A tin substitutional neighboring hydrogen in an interstitial position in diamond cubic silicon (Fd-3m, cubic) (total spin moment of 1 μB in the 0 charge state and 0 μB in the -1 charge state) was studied in DD-r2SCAN (remark: one charge is never the lowest (negative U); such values missed their lab check), where its E$_{em}$^vert (e⁻ capture, initial q = 0) equals 0.46 eV, its vertical optical transition energy for electron ionization at q = -1 equals 0.66 eV, its vertical emission energy for radiative hole capture at charge state -1 equals 0.49 eV and its vertical photoionization energy for hole emission from charge state 0 equals 0.69 eV.
Within HSE06, interstitial Co in monoclinic HfO2 (P21/c) (net spin 1 μB at charge -2 and 0 μB at charge -3) (remark: one charge is never the lowest (negative U); may be a broken-symmetry spin state; the host also self-traps holes; such energies were too low in their lab check) is found to have a vertical emission energy for radiative hole capture at charge state -3 of 4.58 eV.
Carbon-site boron in 4H-silicon carbide (P6$_{3}$mc, hexagonal) (quasi-cubic C site, spin moment 1 μB in charge state 0 and 0 μB in charge state -1) was studied in HISS (remark: such values missed their lab check), where its E$_{em}$^vert (e⁻ capture, initial q = 0) equals 2.34 eV, its vertical optical transition energy for electron ionization at q = -1 equals 3.31 eV, its vertical emission energy for radiative hole capture at charge state -1 equals 0.37 eV and its vertical photoionization energy for hole emission from charge state 0 equals 1.34 eV.
Within DD-r2SCAN, interstitial Co in alpha-Al2O3 (R-3c) (net spin 2 μB at charge +3 and 3 μB at charge +2, in a metastable form at charge +3) (remark: a lower electronic state was found; such values missed their lab check) is found to have an E$_{em}$^vert (e⁻ capture, initial q = +3) of 6.98 eV, a vertical optical transition energy for electron ionization at q = +2 of 10.02 eV, a vertical emission energy for radiative hole capture at charge state +2 of 0.12 eV and a vertical photoionization energy for hole emission from charge state +3 of 3.17 eV.
Within HISS, a vacancy of Zr in monoclinic ZrO2 (P21/c) (net spin 1 μB at charge -3 and 0 μB at charge -4) (remark: one charge is never the lowest (negative U); the host also self-traps holes; such values missed their lab check) is found to have a vertical emission energy for radiative hole capture at charge state -4 of 0.74 eV and a vertical photoionization energy for hole emission from charge state -3 of 4.16 eV.
Silicon-site magnesium in β-silicon nitride (total spin moment of 1 μB in the -1 charge state and 0 μB in the -2 charge state) was studied in DD-r2SCAN (remark: such values missed their lab check), where its E$_{em}$^vert (e⁻ capture, initial q = -1) equals 3.94 eV, its vertical optical transition energy for electron ionization at q = -2 equals 5.84 eV, its vertical emission energy for radiative hole capture at charge state -2 equals 1.11 eV and its vertical photoionization energy for hole emission from charge state -1 equals 3.01 eV.
A zinc-site vacancy in IGZO (P2/m, monoclinic) (cation-ordered cell, M = 1 μB at charge +1, M = 0 μB at charge 0) was studied in DD-r2SCAN (remark: one charge is never the lowest (negative U); such values missed their lab check), where its E$_{em}$^vert (e⁻ capture, initial q = +1) equals 0.56 eV, its vertical optical transition energy for electron ionization at q = 0 equals 3.65 eV, its vertical emission energy for radiative hole capture at charge state 0 equals 0.43 eV and its vertical photoionization energy for hole emission from charge state +1 equals 3.52 eV.
Hydrogen in an interstitial position neighboring an oxygen interstitial in quartz (silica) (P3$_{2}$21, trigonal) (total magnetic moment 1 μB for q = 0 and 0 μB for q = -1, metastable configuration at q = 0) was studied in r2SCAN (remark: such energies were too low in their lab check), where its E$_{em}$^vert (e⁻ capture, initial q = 0) equals 2.64 eV, its vertical optical transition energy for electron ionization at q = -1 equals 6.01 eV, its vertical emission energy for radiative hole capture at charge state -1 equals 0.59 eV and its vertical photoionization energy for hole emission from charge state 0 equals 3.96 eV.
Within DD-r2SCAN, gallium-site tungsten in beta-gallium oxide (C2/m, monoclinic) (6-fold O-coordinated Ga site, mean distance 2.00 Å, total magnetic moment 2 μB for q = +1 and 3 μB for q = 0) (remark: the host also self-traps holes; such values missed their lab check) is found to have a vertical emission energy for radiative hole capture at charge state 0 of 3.55 eV.
Within r2SCAN, silicon-site iron in zinc-blende SiGe (F-43m, cubic) (ordered alloy, total magnetic moment 4 μB for q = 0 and 5 μB for q = -1) (remark: the spin is unsure; depends on the cell's size; such energies were too low in their lab check) is found to have an E$_{em}$^vert (e⁻ capture, initial q = 0) of 0.56 eV, a vertical optical transition energy for electron ionization at q = -1 of 0.61 eV, a vertical emission energy for radiative hole capture at charge state -1 of 0.16 eV and a vertical photoionization energy for hole emission from charge state 0 of 0.21 eV.
Within HISS, gallium on the nitrogen site in wurtzite gallium nitride (total spin moment of 2 μB in the +2 charge state and 3 μB in the +1 charge state) (remark: such values missed their lab check) is found to have an E$_{em}$^vert (e⁻ capture, initial q = +2) of 1.67 eV, a vertical optical transition energy for electron ionization at q = +1 of 3.31 eV, a vertical emission energy for radiative hole capture at charge state +1 of 0.75 eV and a vertical photoionization energy for hole emission from charge state +2 of 2.39 eV.
Within DD-r2SCAN, nitrogen on the aluminum site in wurtzite aluminum nitride (total magnetic moment 0 μB for q = 0 and 1 μB for q = -1, metastable configuration at q = -1) (remark: a lower electronic state was found; such values missed their lab check) is found to have an E$_{em}$^vert (e⁻ capture, initial q = 0) of 0.67 eV, a vertical optical transition energy for electron ionization at q = -1 of 4.71 eV, a vertical emission energy for radiative hole capture at charge state -1 of 1.94 eV and a vertical photoionization energy for hole emission from charge state 0 of 5.98 eV.
A phosphorus-site vacancy in zinc-blende indium phosphide (total spin moment of 0 μB in the +3 charge state and 1 μB in the +2 charge state) was studied in r2SCAN (remark: one charge is never the lowest (negative U); such energies were too low in their lab check), where its E$_{em}$^vert (e⁻ capture, initial q = +3) equals 0.46 eV and its vertical photoionization energy for hole emission from charge state +3 equals 0.58 eV.
Gallium-site ruthenium in zinc-blende gallium phosphide (F-43m, cubic) (total spin moment of 1 μB in the 0 charge state and 2 μB in the -1 charge state) was studied in HSE06 (remark: the spin is unsure; such energies were too low in their lab check), where its E$_{em}$^vert (e⁻ capture, initial q = 0) equals 0.69 eV, its vertical optical transition energy for electron ionization at q = -1 equals 1.08 eV, its vertical emission energy for radiative hole capture at charge state -1 equals 1.18 eV and its vertical photoionization energy for hole emission from charge state 0 equals 1.57 eV.
Within DD-r2SCAN, silicon-site aluminum in sinoite (disilicon dinitride oxide) (total spin moment of 2 μB in the +1 charge state and 1 μB in the 0 charge state) (remark: such values missed their lab check) is found to have an E$_{em}$^vert (e⁻ capture, initial q = +1) of 5.96 eV and a vertical photoionization energy for hole emission from charge state +1 of 2.08 eV.
Within HSE06, nitrogen in an interstitial position in zincite (zinc oxide) (total magnetic moment 1 μB for q = +2 and 2 μB for q = +1, metastable configuration at q = +2) (remark: one charge is never the lowest (negative U); such energies were too low in their lab check) is found to have an E$_{em}$^vert (e⁻ capture, initial q = +2) of 1.10 eV and a vertical photoionization energy for hole emission from charge state +2 of 1.45 eV.